Calculated properties

crystal, symmetry, case, theory, remark, result
AlN (aluminium nitride), -, "vacant N site next to Al-site B, charge +3, Cs symmetry, local vibrational mode: the 2nd highest of 2", r2SCAN, may lie within the host's longitudinal optical band, "mode kinetic energy fraction on the defect B 0.54; modal KE fraction (N neighbour, 1.54 Å from defect B) 0.10; fraction of the mode's kinetic energy on an N atom 1.52 Å from the defect's B (larger fraction of 2 such atoms) 0.09; fractional contribution to the mode's kinetic energy from the smaller contributor of 2 nitrogen atoms 1.52 Å from the defect's boron 0.06; angle between the c axis and the displacement of the defect B atom 22 °"
GaN (gallium mononitride), -, "F interstitial defect next to Ga-site In, charge -1, Cs symmetry, local vibrational mode: the 6th highest of 7 found about its light atoms, in a phonon gap", r2SCAN, further local modes may be missing, "mode kinetic energy fraction on the defect F 0.69; modal KE fraction (N neighbour, 2.32 Å from defect F) 0.05; modal KE fraction (N neighbour, 2.42 Å from defect F) 0.05; fraction of the mode's kinetic energy on a Ga atom 2.00 Å from the defect's F atom (larger fraction of 2 such atoms) 0.02; squared amplitude of the normalised mass-weighted eigenvector on a Ga atom 2.00 Å from the defect F, smaller of 2 such values 0.02; angle between the c axis and the displacement of the defect F atom 73 °"
rhombohedral perovskite lanthanum aluminium oxide, -, "H interstitial defect next to O-site N, charge 0, C1 symmetry, local vibrational mode: the highest of 2, mainly a stretch of N-H", r2SCAN, -, mode kinetic energy fraction on the defect H 0.94; mode kinetic energy fraction on the defect N 0.06; angle between the c axis and the displacement of the defect H atom 51 °
diamond (carbon), -, "interstitial C next to a Si substitutional, charge +1, C1 but nearly Cs symmetry, local vibrational mode: the highest of 3, mainly a stretch of C-C", r2SCAN, -, mode kinetic energy fraction on the defect C 0.50; proportion of the vibrational mode's kinetic energy localised on one carbon atom 1.30 Å from the defect's carbon 0.43; proportion of the vibrational mode's kinetic energy localised on one carbon atom 1.36 Å from the defect's carbon 0.04; angle between ⟨100⟩ and the displacement of the defect C atom 27 °
InP (indium monophosphide), -, "In-site Si next to In-site Cd, charge 0, Cs symmetry, local vibrational mode: the 3rd highest of 8 found about its light atoms", r2SCAN, further local modes may be missing, "mode kinetic energy fraction on the defect Si 0.59; fraction of the mode's kinetic energy on a P atom 2.32 Å from the defect's Si atom (larger fraction of 2 such atoms) 0.19; squared amplitude of the normalised mass-weighted eigenvector on a P atom 2.32 Å from the defect Si, smaller of 2 such values 0.17; angle between ⟨110⟩ and the displacement of the defect Si atom 2 °"
α-quartz silicon(IV) oxide, P3221, "Cu interstitial defect next to Si-site C, charge 0, C1 symmetry, local vibrational mode: the 3rd highest of 3, in a phonon gap", r2SCAN, -, "mode kinetic energy fraction on the defect C 0.32; modal KE fraction (O neighbour, 1.29 Å from defect C) 0.26; modal KE fraction (O neighbour, 1.28 Å from defect C) 0.26; squared amplitude of the normalized mass-weighted eigenvector on a nearby Si atom (larger value of 2 such atoms) 0.06; modal KE fraction (nearby Si, lower value of 2) 0.06; angle between the c axis and the displacement of the defect C atom 89 °"
monoclinic zirconium(IV) oxide, P21/c, "O-site N next to Zr-site Ga, charge +3, at a 3-fold site of O, C1 symmetry, local vibrational mode: the 2nd highest of 2, mainly a stretch of O-N", r2SCAN, -, "mode kinetic energy fraction on the defect N 0.61; modal KE fraction (O neighbour, 1.36 Å from defect N) 0.29; modal KE fraction (O neighbour, 1.30 Å from defect N) 0.06"
4H-carborundum, -, "H interstitial defect next to Si-site vanadium, 4H polytype, charge -1, nearly C3v symmetry, local vibrational mode: the 3rd highest of 3", r2SCAN, -, mode kinetic energy fraction on the defect H 0.91; angle between the c axis and the displacement of the defect H atom 90 °
AlAs (aluminium arsenide), -, "H interstitial defect next to a vacant As site, charge +2, C3v symmetry, local vibrational mode: the 3rd highest of 3, mostly of atoms other than the defect's H, in a phonon gap", r2SCAN, -, "modal KE fraction (Al neighbour, 1.66 Å from defect H) 0.63; fraction of the mode's kinetic energy on a nearby As atom (largest contribution among 3 such atoms) 0.08; fractional contribution of a nearby arsenic atom to the kinetic energy of the mode (2nd highest of 3 such contributions) 0.08; fractional contribution of a nearby arsenic atom to the kinetic energy of the mode (3rd highest of 3 such contributions) 0.08; mode kinetic energy fraction on the defect H 0.02"
2H-tungsten(IV) selenide, -, "Se-site P next to W-site Mo, 2H polytype, at the measured lattice, charge -1, Cs symmetry, local vibrational mode: the 4th highest of 4, mostly of atoms other than the defect's P", r2SCAN, may lie within the host's longitudinal optical band, "fraction of the mode's kinetic energy on a Mo atom 2.44 Å from the defect's P atom 0.42; squared amplitude of the normalized mass-weighted eigenvector on a nearby Se atom (larger value of 2 such atoms) 0.13; mode kinetic energy fraction on the defect P 0.06; modal KE fraction (nearby Se, lower value of 2) 0.06"
cubic Y2O3, Ia-3, "Si on Y's site next to interstitial H, charge +2, C1 symmetry, local vibrational mode: the highest of 7, mainly a stretch of O-H", r2SCAN, -, "mode kinetic energy fraction on the defect H 0.94; modal KE fraction (O neighbour, 0.99 Å from defect H) 0.06; angle between ⟨111⟩ and the displacement of the defect H atom 12 °"
Ge (germanium), -, "N substitutional next to a Bi substitutional, at the measured lattice, charge 0, C3v symmetry, local vibrational mode: the only one, 2-fold degenerate", r2SCAN, -, mode kinetic energy fraction on the defect N 0.92; mode KE fraction on one Ge at 1.96 Å from defect N (max. of 3 values) 0.03; 2nd highest kinetic energy distribution (KED) fraction among the 3 germanium atoms 1.96 Å from the defect's nitrogen 0.03; mode KE fraction on one Ge at 1.96 Å from defect N (3rd highest of 3 values) 0.03
rutile (titanium(IV) oxide), -, "H interstitial defect next to Ti-site Ga, charge 0, C1 symmetry, local vibrational mode: the 2nd highest of 2, a bend or wag of H across its bond to O", r2SCAN, the perfect host has unstable modes in r2SCAN, "mode kinetic energy fraction on the defect H 0.94; modal KE fraction (O neighbour, 0.98 Å from defect H) 0.03; angle between the c axis and the displacement of the defect H atom 84 °"
alpha-quartz GeO2, P3121, "Al on Ge's site next to N on O's site, charge +1, C1 symmetry, local vibrational mode: the 4th highest of 5 found about its light atoms, in a phonon gap", r2SCAN, -, "mode kinetic energy fraction on the defect N 0.33; modal KE fraction (O neighbour, 1.34 Å from defect N) 0.16; modal KE fraction (Al neighbour, 1.98 Å from defect N) 0.08; squared amplitude of the normalized mass-weighted eigenvector on a nearby O atom (larger value of 2 such atoms) 0.07; modal KE fraction (nearby O, lower value of 2) 0.06; fraction of the mode's kinetic energy on a Ge atom 1.93 Å from the defect's N atom 0.04"
ZnO (zinc monoxide), -, "Zn-site Si next to O-site N, charge +1, Cs symmetry, local vibrational mode: the 10th highest of 10, in a phonon gap", r2SCAN, -, fraction of the mode's kinetic energy on a Zn atom 1.98 Å from the defect's N atom 0.07; mode kinetic energy fraction on the defect N 0.06